DFT results

Task: estimate the HSE06 on r2SCAN geometries result for lead-doped R3m InGaZnO₄ with a dopant concentration of 1.4×10²¹ cm⁻³ (11.1% of the indium sites) (non-SOC calculation, crystal with distinct Ga and Zn layers, ordered array of charge-neutral dopants, undoped lattice constants from r2SCAN) (remark: not checked against measurements).
Answer: calculated mean energy of the majority-spin Pb s level in the gap above the valence band edge 1.97 eV, calculated bottom of the majority-spin Pb s level in the gap above the valence band edge 1.91 eV, calculated E_top of the majority-spin Pb s gap level − E_VBM 2.04 eV, filling fraction of the majority-spin Pb s state in the bandgap 100 % and share on Pb of the majority-spin Pb s level in the gap 37 %

Q: What does optB88-vdW//rev-vdW-DF2 give for the reaction IrCp(CO)2* → Ir(cyclo[CCHCHCHCH])(CO)2* + H* on Ir(211) precovered with 7.7 CO per nm² (1.82 nm² cell) (remark: the same calculation in rev-vdW-DF2 missed its lab check on clean surfaces' barriers; an adsorbate's ring lies on the surface, and has nearly left its metal; an adsorbed state may be short-lived)?
A: The intrinsic activation energy of the surface step, from the adsorbed reactant is 0.88 eV.

Task: estimate the ωB97M-V/SMD//B3LYP-D4 result for the breaking of the Si-O bond in a cluster model of SiO₂, SiF₃-OSiH₃, on reaction with HF₂⁻ in the aqueous phase (6 extra explicit H2O, [etchant] = 1 M, associative pathway) (remark: this method missed its lab check; the change with temperature is unreliable).
Answer: ΔG‡(80 °C, largest rise from reactants or any earlier minimum) 38.6 kJ/mol and log10 of the per-bond transition state theory rate in s⁻¹ at 80 °C in 1 M etchant 7.2

Task: estimate the HISS result for a Si dangling bond (backed by two Si and one O) with added OH near the interface of HfO2/SiO2 on Si(001) (d = 0.5 Å into Si, interface 4: lower Si(001)/SiO₂) (remark: one site in one model; the site was built around H, so may be tight; a lower structure may be missing; not checked against measurements).
Answer: E_bind (>0 = bound) relative to free OH•, charge 0 before and after 5.26 eV, OH removal energy to a free OH radical with EF at the silicon valence-band maximum 4.91 eV, passivation energy relative to a free OH radical (positive for binding), mid-gap Fermi level in Si 5.26 eV and binding energy of OH relative to the free radical (positive = bound), Fermi energy at the Si conduction band edge 5.26 eV

Task: estimate the r²SCAN result for aluminum-site magnesium in α-Al₂O₃ (space group R3̄c, No. 167) (spin-polarized, total moment 1 μB at charge state 0 and 0 μB at charge state -1) (remark: depends on the cell's size; such energies were too low in their lab check).
Answer: vertical transition energy for radiative electron capture, initial charge state 0 6.50 eV and optical ionization energy (vertical) for hole detrapping from charge 0 0.65 eV

Task: estimate the PBEsol result for the band of the O-H stretch of hydrogen-bonded OH bonded to two Hf (2 modes per cell) at the reacting site before the step O-H* + Si2Cl6 → O-Si(SiCl3)Cl2* + HCl (SiCl3 = trichlorosilyl) on hydroxyl-terminated monoclinic HfO₂(1̄11) with 2.3 terminal and 2.3 bridged OH per nm² (1.3 nm² surface cell).
Answer: bond length averaged over the stretching bonds 1.030 Å

Q: What does LDA on r2SCAN+rVV10 geometries give for the CoSi₂(001)/Pca2_1-Hf₀.₅Zr₀.₅O₂(001)/CoSi₂(001) junction in short circuit with Si termination of both electrodes (8 cation planes thick, ordered alloy, fluorite-type CoSi2 strained to fit the film, abrupt single-domain model, polarization counted from cubic fluorite, with 1/2 N added for each outermost cation at its top interface, polarized toward the top interface) (remark: not checked against measurements; the electrode is strained by up to 5.1%; includes any change in the interface's reconstruction)?
A: The ΔE(stoichiometric → N-rich interface), with N taken from N₂ at 0 K, uncorrected is -1.04 eV per N added.

Task: estimate the r2SCAN with semicore states result for an In atom (bonded to 5 O at 2.07 to 2.31 Å) in indium zinc oxide (amorphous, 1 In per 2 Zn) (quenched sample no. 6, free of defects) (remark: such values missed their lab check, which had only other elements; a learned potential made the glass; the sign means little, as η is near 1).
Answer: ¹¹⁵In NMR quadrupolar coupling parameter C_Q 219 MHz

Q: What does LC-ωPBE-D3(BJ)/SMD//B3LYP-D4 give for the Si-N cleavage reaction in the SiN_x wet etch by aqueous H₃PO₄ (model cluster Si(NH₂)₂(OH)-NHSiH₃) (2 extra explicit H2O, [etchant] = 1 M, associative pathway) (remark: this method missed its lab check; the change with temperature is unreliable; probably overstates the barrier, as another protonated group would leave first; another path, with a much lower barrier, may be taken instead; ωB97M-V's Si-N barriers are far below those from measured etch rates)?
A: The log10 of the per-bond transition state theory rate in s⁻¹ at 80 °C in 1 M etchant is 7.0 and the log10 of the per-bond transition state theory rate in s⁻¹ at 160 °C in 1 M etchant is 8.0.

Q: What does r2SCAN+rVV10//rev-vdW-DF2 give for CH3CH2OH adsorbed on Mo(110) precovered with 2.3 acac per nm² (1.75 nm² cell, acac: acetylacetonate) (remark: the same calculation in rev-vdW-DF2 missed its lab check on clean surfaces; the layer has a lower arrangement that the search missed; the clean surface's cell may differ in width)?
A: The change in adsorbate binding energy from the clean surface (positive = weakened, negative = strengthened) is -0.08 eV.

Task: estimate the harmonic transition-state theory on optB88-vdW//rev-vdW-DF2 result for cleavage of fluorine from surface-bound PF₂, with PF and F both staying adsorbed, on NiAl(100) terminated by aluminum (remark: the same calculation in rev-vdW-DF2 missed its lab check on barriers; an adsorbate has partly split; further bonds break past the saddle).
Answer: log10(kf/s⁻¹) at 200 °C 12.7, log10(kf/s⁻¹) at 300 °C 12.8 and log10(kf/s⁻¹) at 400 °C 12.8

Q: What does HSE06 give for C on O's site next to Cl on O's site in monoclinic ZrO2 (space group P21/c) (in its lowest form at each charge) (remark: the supercell may bias an open shell's anisotropy; unreliable, as a carrier is only weakly bound; a charge isn't stable at this strain; not checked against measurements)?
A: The (-1/-2) charge transition level above the VBM at -2% biaxial strain in the (001) plane is 5.802 eV.

Q: What does PBEsol ΔSCF on r2SCAN geometries give for titanium-site nickel in antiferrodistortive O₃SrTi (charge 0, atom: O with 1 Ni at 1.91 Å, 1 Ti at 1.97 Å and 4 Sr at 2.67 to 2.77 Å, 1.9 Å from the defect) (remark: such values missed their lab check)?
A: The O 1s core-level shift relative to the same site in the perfect crystal is 0.03 eV and the O 1s core-level shift with respect to the site-averaged pristine bulk value is 0.02 eV.

Q: What does r2SCAN ΔSCF give for Se on As's site next to a vacancy of Ga in zinc-blende GaAs (space group F-43m) (charge -2, atom: Ga with 3 As at 2.45 to 2.46 Å and 1 Se at 2.48 Å, 2.5 Å from the defect) (remark: such values missed their lab check, which had only other elements; one k-point can split like atoms by about 0.3 eV)?
A: The ΔEB(Ga 2p) relative to the perfect crystal is -0.18 eV, the initial-state contribution to the Ga 2p core-level shift relative to the perfect crystal is -0.22 eV and the core-hole screening component of the gallium 2p XPS chemical shift vs. the defect-free crystal is 0.04 eV.

Q: What does r2SCAN ΔSCF on r2SCAN+rVV10 geometries give for an O atom (in BrHOSb; bonded to H and Sb; accepting an H bond from O, donating an H bond to O) of the adsorbed product of the step O-SbBr2* + H2O → O-SbBr(OH)* + HBr (earlier: SbBr3 binds at O-H and loses Br as HBr) on hydroxylated α-cristobalite SiO₂(101) (single silanols, 4.9 OH/nm²) (0.61 nm⁻² coverage) (remark: its lab check passed, but had no case like this; the product may have lower forms)?
A: The O 1s BE shift from the substrate line (initial-state part only) is 0.26 eV.

Task: estimate the r2SCAN+rVV10 result for Pca2_1 Hf₀.₅Zr₀.₅O₂:(Ga,Sc) with 3.12% Ga and 3.12% Sc on the cation sublattice and 1.56% charge-compensating V_O on the O sublattice (fully relaxed, one Hf₁₅Zr₁₅GaScO₆₃ special quasirandom structure (SQS), single-domain, x_1 along the long axis and x_3 along P, with P referenced to fluorite) (remark: not checked against measurements).
Answer: second-order elastic constant C44 80 GPa, second-order elastic constant C55 79 GPa and second-order elastic constant C66 117 GPa

Q: What does ωB97M-V//ωB97X-D3(BJ) give for the gas-phase abstraction Pt(CH3)3Cp + CH3 → Pt(CH2)(CH3)2Cp + CH4 (remark: this method missed its lab check on transition metals' reaction enthalpies)?
A: The 298 K reaction enthalpy is -21.0 kJ/mol, the Gibbs free energy change for the reaction at 100 °C and 1 bar is -20.4 kJ/mol, the Gibbs free energy change for the reaction at 200 °C and 1 bar is -20.5 kJ/mol, the Gibbs free energy change for the reaction at 300 °C and 1 bar is -20.6 kJ/mol and the Gibbs free energy change for the reaction at 400 °C and 1 bar is -20.6 kJ/mol.

Q: What does rev-vdW-DF2 give for the band of the antisymmetric Ir-O stretch of O bonded to C and Ir (mixed with the C-C stretch of CH3 bonded to C; one mode per cell) at the reacting site after the step Si-H* + Ir(acac)3 → Si-Ir(acac)2* + Hacac on Si(100)-(2×1), with one H on each dimer atom (1.2 nm² cell) (remark: not checked against measurements; the product may have lower forms)?
A: The IR band intensity per simulation cell (electric field along the surface normal) is 0.1 km/mol.

Task: estimate the r²SCAN result for GeHfOs (space group P6̄2m, No. 189) (remark: not checked against measurements; the lattice has imaginary phonons at 295 K in one or more functionals).
Answer: total Fermi surface area, summed over both spins 19.1 Å⁻², mean Fermi velocity vF 5.65 ×10⁵ m/s and Fermi-level DOS per atom 0.398 states/(eV atom)

Task: estimate the rev-vdW-DF2 result for AlHI* → AlI* + H* on Al/Cu-terminated θ-CuAl₂(101) (remark: the saddle has no imaginary mode on a rigid slab).
Answer: Al-H bond length in the transition state (breaking bond) 1.89 Å, net adsorbate charge at the transition state from Bader analysis -0.21 e and ZPE(TS) − ZPE(reactant state) -0.03 eV

Task: estimate the detailed balance with unit sticking on rev-vdW-DF2 result for HfI4 adsorbed on Si-terminated HfSi(210) (axes b < c < a) (remark: this method missed its lab check on binding energies).
Answer: base-10 logarithm of the desorption rate constant in s⁻¹ at 200 °C -17.8, base-10 logarithm of the desorption rate constant in s⁻¹ at 300 °C -11.7 and base-10 logarithm of the desorption rate constant in s⁻¹ at 400 °C -7.4

Task: estimate the r²SCAN result for wurtzite CdS (P6₃mc) in which In replaces 6.25% of the Cd atoms, a dopant density of 1.2×10²¹ cm⁻³ (periodic impurities in the neutral charge state, lattice vectors from r2SCAN+rVV10 before doping) (remark: not checked against measurements).
Answer: spin–orbit coupling (SOC) contribution to the Fermi level position above the conduction band bottom for rigid-band filling of the pure host to the same electron density -0.002 eV

Task: estimate the DD-PBE0 on HSE06 geometries result for a defect pair of gallium-site zinc and gallium-site cadmium in cubic GaP (charge -1, spin 1/2, about Cs symmetry, nucleus: P with 4 Ga at 2.36 to 2.37 Å, 7.55 Å from the atom with the most spin) (remark: the isotropic part lacks core polarization).
Answer: isotropic ³¹P hyperfine coupling constant 10.5 MHz and anisotropic part of the ³¹P hyperfine tensor, (A∥ − a_iso)/2 11.3 MHz

Task: estimate the optB88-vdW//rev-vdW-DF2 result for (CH₃)₂NNH₂ adsorbed on O-precovered Ru(0001) with 9.8 O atoms per nm² (supercell area of 1.02 nm²) (remark: the same calculation in rev-vdW-DF2 missed its lab check on clean surfaces).
Answer: chemisorption or physisorption energy (negative if bound) -2.07 eV and change in adsorbate binding energy from the clean surface (positive = weakened, negative = strengthened) -0.27 eV